Simulation summary

At the r²SCAN level, Zn3WN4 (space group Pmn21) shows a shear modulus μ of 67 GPa and an E of 176 GPa.
According to r2SCAN+rVV10, A15 Mo3Os (space group Pm-3n) has a shear modulus μ of 133 GPa and an E of 349 GPa.
According to r2SCAN+U+rVV10, spinel CdFe₂O₄ (space group No. 227) has a shear modulus μ of 50 GPa and an E of 136 GPa.
According to r²SCAN, the (001) face of L10 PtZn (space group No. 123) has a γ_surf of 1.76 J/m².
At the HSEsol level, cubic MgCd₃Te₄ (space group No. 215) shows a volume per atom of 33.8 Å³/atom.
According to r2SCAN+D4, V_Te⁰ in trigonal Ge₂Te₃ (space group No. 162) has a M_tot(with vacancy) − M_tot(pristine) of 0.00 Bohr magnetons.
According to r²SCAN, Sr5Nb5O17 (space group Pnnm) has a shear modulus μ of 66 GPa and an E of 167 GPa.
According to r2SCAN+rVV10, Cu4MnTe4 (space group P-3m1) has an enthalpy of formation of -0.13 eV/atom.
According to r²SCAN, LiNb15N16 (space group Fmm2) has a magnetic moment of 0.00 μB per atom.
According to HSE, rhombohedral Al₃₁NbO₄₈ (space group No. 146) has a computed band gap Eg of 2.19 eV.
According to r²SCAN, the (101̄1) face of hexagonal SmRh₃Si₂ (space group No. 191) has a γ_surf of 1.89 J/m².
At the r²SCAN level, the (113) surface of La3BiCu2O8 (space group Amm2) (remark: may be polar) shows a γ_surf of 0.84 J/m².
At the the study of adsorption in HSE06+D4 (starting from r2SCAN's structures) level, the (0001) surface of NaInSb (space group P-3m1) shows a HSE06-D4 adsorption energy of CO of -0.01 eV.
According to r2SCAN+U, triclinic Li₆Mn₁₅O₃₂ (space group No. 2) has a shear modulus μ of 63 GPa and an E of 161 GPa.
According to r²SCAN, monoclinic Ag₂ZnSiO₄ (space group No. 7) has a crystal density of 5.97 g/cm^3, a ΔE vs. competing phases of 15 meV atom⁻¹ and a cohesive energy Ec of 4.51 eV/atom.
At the r²SCAN level, cubic BeTe (space group No. 216) shows a computed minimum direct band gap of 4.04 eV. Experiment gives it a smallest direct gap of 4.1 eV (298 K).
According to r²SCAN, monoclinic Th₂Mo₂C₃ (space group No. 12) has a shear modulus μ of 93 GPa and an E of 235 GPa.
At the r²SCAN level, the (011) face of orthorhombic CaPbAl₄O₈ (space group No. 44) shows a γ_surf of 1.39 J/m².
At the r²SCAN level, tetragonal Hf₂PdSb₃ (space group No. 115) shows a volume per atom of 22.1 Å³/atom.
At the r²SCAN level, the (011̄2) face of rhombohedral AgMo₆Se₈ (space group No. 148) shows a γ_surf of 0.44 J/m².
According to GGA-PBEsol, MoCoP2 (space group P63/mmc) has a computed band gap Eg of 0.00 eV.
According to the study of doping limits (r2SCAN, against HSE06's band edges), ZrGeO4 (space group I41/a) has an n-type pinning energy below the CBM of 0.94 eV and a p-type Fermi level limit above Ev of 1.20 eV.
According to r²SCAN, VIr2 (space group I41/amd) has a largest atomic magnetic moment of 0.55 Bohr magnetons, a net magnetization of 0.12 T, a Fermi-level spin polarization magnitude of 44 % and an E(lowest non-FM order) − E(FM) of 10 meV per magnetic atom.
According to r²SCAN, the (112) face of tetragonal TiWNi₆ (space group No. 123) (remark: on (112), S next to W, H to Ni and W) has a DFT-r2SCAN reaction barrier for H₂S dissociation from the adsorbed molecular precursor of 0.27 eV and an ETS for H₂S dissociation in r2SCAN of -0.816 eV.